Calculations on InAs (space group F-43m) doped with Sb to 1.1×10²¹ cm⁻³ (6.25% substitution of As) (neutral dopants in a periodic supercell, lattice constants fixed at the undoped r2SCAN+rVV10 values, without SOC) with LAK on r2SCAN geometries (remark: not checked against measurements) yield a scattering potential of the dopant for conduction electrons (product of cell volume and r.m.s. matrix element, wave vector change 1.03 Å⁻¹, 1.19 eV from the band edge) of 46 eV Å³.
With DFT-r2SCAN, we obtain for wz-CdS (P6_3mc) with 1.39% In substitution on the Cd sublattice, 2.8×10²⁰ cm⁻³ (neutral dopants in a periodic supercell, lattice constants fixed at the undoped r2SCAN+rVV10 values, without SOC) (remark: not checked against measurements) a scattering potential of the dopant for conduction electrons (product of cell volume and r.m.s. matrix element, wave vector change 0.31 Å⁻¹, 0.46 eV from the band edge) of 220 eV Å³.